Crystal & Symmetry & Method & Volume [Å³/atom] \\
\hline
MgPt$_{2}$Ga & P6$_{3}$/mmc & DFT-r2SCAN & 16.6 \\
Pd$_{3}$AuIn & Cmcm & DFT-PBEsol & 16.4 \\